Simulation summary

Calculations on Zr₅Mo (space group Cmmm, No. 65) with DFT (r2SCAN) yield a density of states within about 0.2 eV of the Fermi energy of 1.102 states/eV per atom.